Task: estimate the rev-vdW-DF2 result for atomic O adsorbed on Ru(0001) precovered with 3.9 C per nm² (1.02 nm² cell) (remark: this method missed its lab check on clean surfaces; the layer rearranges into a higher form than its reference, and a lower one may exist; the search may have missed a lower arrangement of the layer).
Answer: formation energy (reference species: H2O(g), H2(g)) 0.09 eV and ΔE_ads relative to the clean surface (positive = weaker adsorption) 0.72 eV

Q: What does optB88-vdW//rev-vdW-DF2 give for Rh(Me-amd) adsorbed on Rh(111) (Me-amd: N,N'-dimethylacetamidinate) (remark: the same calculation in rev-vdW-DF2 missed its lab check)?
A: The formation energy relative to Rh(s), CH4(g), NH3(g) and H2(g) is 4.28 eV.

Q: What does r2SCAN+rVV10//rev-vdW-DF2 give for MoCl on Mo/N-terminated β-Mo2N(001) (remark: the same calculation in rev-vdW-DF2 missed its lab check)?
A: The formation energy w.r.t. Mo(s) + HCl(g) + H2(g) is -0.40 eV.

Q: What does HISS give for interstitial oxygen in amorphous InGaZnO4 quenched at 3 K/ps (at a site where it rests at charge 0 as a peroxide ion, with O bonded to Ga at 1.98 Å, In at 2.13 Å, and O bonded to Zn at 2.01 Å, In at 2.23 Å, Fermi level at the conduction band minimum, against ½O2) (remark: a learned potential made the glass; not checked against measurements, and a related check on crystals missed; one site in one model)?
A: The defect formation energy, q = 0 is 1.19 eV and the defect formation energy, q = -2 is -1.46 eV.

Task: estimate the r²SCAN result for interstitial H near the interfaces of the Hf0.5Zr0.5O2/SiO2/Si(001) structure (1.6 Å into the amorphous SiO2 from interface 1, the upper (001) face of Si against SiO2, bonded to 1 Si at charge +1, bonded to 1 Si at charge -1, Fermi level at the VBM of Si, against H2 molecules) (remark: one site in one model; probably a metastable form; not converged with the cell's size; not checked against measurements).
Answer: formation energy (q = +1) 0.88 eV

Task: estimate the r2SCAN+rVV10//rev-vdW-DF2 result for CH2CHCH2 on the Si-terminated (111) surface of CoSi2 (remark: the same calculation in rev-vdW-DF2 missed its lab check).
Answer: formation energy (reference species: CH4(g), H2(g)) 2.48 eV

Q: What does RPBE//rev-vdW-DF2 give for CH2CCCHCHC on Ir(211) (remark: the same calculation in rev-vdW-DF2 missed its lab check)?
A: The formation energy (reference species: CH4(g), H2(g)) is 7.42 eV.

Task: estimate the RPBE//rev-vdW-DF2 result for atomic H adsorbed on Al/Ni-terminated NiAl(110) precovered with 6.4 Al(CH3) per nm² (cell cross-section 0.94 nm^2) (remark: the same calculation in rev-vdW-DF2 missed its lab check on clean surfaces).
Answer: formation energy with H2(g) as the reference state 0.06 eV and ΔE_ads relative to the clean surface (positive = weaker adsorption) 0.23 eV

Q: What does r2SCAN+rVV10//rev-vdW-DF2 give for MoBr2 on Mo(110) (remark: the same calculation in rev-vdW-DF2 missed its lab check)?
A: The formation energy w.r.t. Mo(s) + HBr(g) + H2(g) is -3.44 eV.

Task: estimate the RPBE//rev-vdW-DF2 result for a SiClI surface species on tetragonal MoSi2(110) with Mo and Si in the outermost layer (remark: the same calculation in rev-vdW-DF2 missed its lab check; some starts fell apart, so it may be short-lived).
Answer: reaction energy of formation from gaseous HCl, SiH4, HI and H2 -1.93 eV

Q: What does optB88-vdW//rev-vdW-DF2 give for TiBr(ads) on TiSi2(021) (C49 structure, Si termination, a < c < b) (remark: the same calculation in rev-vdW-DF2 missed its lab check)?
A: The formation energy w.r.t. Ti(s) + HBr(g) + H2(g) is -2.75 eV.

Q: What does HSE give for interstitial F in amorphous In-Ga-Zn oxide (In:Ga:Zn = 1:3:6) (mean over 3 sites with 3 Zn around the defect's anion, Fermi level at the conduction band minimum, against ½F2) (remark: a learned potential made the glass; not checked against measurements)?
A: The defect formation energy, q = -1 is -3.46 eV.

Task: estimate the r²SCAN result for interstitial O in amorphous In-Zn oxide (In:Zn = 1:1) (at a site where it rests at charge 0 as a peroxide ion, with O bonded to Zn at 2.08 Å, In at 2.18 Å, and O bonded to Zn at 1.96 Å, In at 2.19 Å, Zn at 2.36 Å, Fermi level at the conduction band minimum, against ½O2) (remark: a learned potential made the glass; not checked against measurements, and a related check on crystals missed; one site in one model).
Answer: defect formation energy, q = 0 0.86 eV and defect formation energy, q = -2 -0.29 eV

Task: estimate the r²SCAN result for fluorine incorporated in place of oxygen in an amorphous oxide of In, Ga and Zn in the atomic ratio 1:4:1 (O position with first-shell Ga at 1.83, 1.87 Å and In at 2.25 Å in the undefected host, EF at the CB minimum, (1/2)F2 and (1/2)O2 as energy references) (remark: a learned potential made the glass; not checked against measurements; one site in one model).
Answer: defect formation energy, q = +1 -0.53 eV and defect formation energy, q = -1 1.12 eV

Task: estimate the HISS result for O-vacancy defect near the interface of an amorphous Al2O3 film on amorphous In3GaZn2O8 (2.0 Å deep in a-Al2O3 from interface 1, bonded to 2 Al and 1 In, for EF at the valence band edge of a-In3GaZn2O8 and O2 molecules as the reservoir) (remark: one site in one model; includes a wider rearrangement of the stack; not converged with the cell's size; not checked against measurements).
Answer: formation energy (q = +1) 2.21 eV and formation energy (q = 0) 4.98 eV

Q: What does rev-vdW-DF2 give for SiN on the Si-terminated (110) surface of Mo3Si (remark: this method missed its lab check)?
A: The formation energy (gas-phase references: NH3, SiH4, H2) is -0.50 eV.

Task: estimate the r2SCAN+rVV10//rev-vdW-DF2 result for CH2 adsorbed on δ-Ni2Si(100) (b < a < c setting) with Ni termination (remark: the same calculation in rev-vdW-DF2 missed its lab check).
Answer: formation energy (reference species: CH4(g), H2(g)) 1.01 eV